Calculations on Ag on Zn's site next to Li on Zn's site in wurtzite ZnO (P63mc) (charge 0, spin 1, about Cs symmetry, nucleus: Zn with 4 O at 1.92 to 2.01 Å, 3.34 Å from the atom with the most spin, mean of 2 alike) with HSE06 (remark: the sign means little, as η is near 1) yield a C_Q(⁶⁷Zn) of -13.2 MHz and a η_EFG of 0.97.